Calculated properties

non-crystalline BSiO$_{x}$N$_{y}$ (B:Si = 70:30, O:N = 75:25) / r2SCAN with HSE06's shift (remark: a learned potential made the glass) / theoretical Tauc bandgap E$_{g}$: 6.12 eV / n (λ = 633 nm): 1.585
non-crystalline As$_{42}$Ge$_{13}$Se$_{45}$ / r2SCAN with HSE06's shift (remark: a learned potential made the glass; this method failed a lab check: Tauc gap, between like materials) / theoretical Tauc bandgap E$_{g}$: 1.31 eV